Computed values

1. BaPdZnIn [R3m]: r2SCAN optical absorption per unit volume of a small spherical particle in water between 400 and 700 nm 34 μm²/μm³, optical absorption per unit volume of a small spherical particle in water between 700 and 1350 nm 5.4 μm²/μm³
2. Ba7AgGa5Se15 [P31c, trigonal]: r2SCAN+rVV10 m_h (∥ ab) 2.1 m₀, m_h* (∥ c) 4.0 m₀
3. OsBrCl4 [P-1, triclinic]: r2SCAN+rVV10 principal component of the electric field gradient at the bromine site 40.8 ×10²¹ V/m², Br quadrupolar asymmetry parameter η_Q 0.34, Br quadrupolar coupling constant C_Q (absolute value) 304 MHz, Br NQR frequency ν_NQR (highest line) 155 MHz
4. Ag3Au8Al2 [P2/m, monoclinic]: r2SCAN principal component of the electric field gradient at the aluminum site 1.55 ×10²¹ V/m², Al quadrupolar asymmetry parameter η_Q 0.10, Al quadrupolar coupling constant C_Q (absolute value) 5.49 MHz, Al NQR frequency ν_NQR (highest line) 1.64 MHz